Computed values

amorphous indium gallium zinc oxide with an atomic ratio of In:Ga:Zn = 3:2:1, O atom (of a hydroxyl; neighbours Ga at 1.96 Å (which has 4 O), Zn at 2.07 Å (4 O), Ga at 2.09 Å (4 O); H at 0.980 Å; 0.98 Å from the defect) at interstitial H (charge -1; as a hydroxyl; nearest metals Ga at 2.3 Å, Ga at 2.6 Å, Zn at 2.6 Å, Ga at 2.7 Å and In at 2.9 Å) by HSE06 on r2SCAN geometries (remark: such values missed their lab check; a learned potential made the glass; it may ionize in a larger cell; metals trap two of the electrons, and in HSE06 such forms are almost never as stable as charge +1) -> quadrupole coupling C_Q of ¹⁷O -4.76 MHz, field-gradient asymmetry η 0.28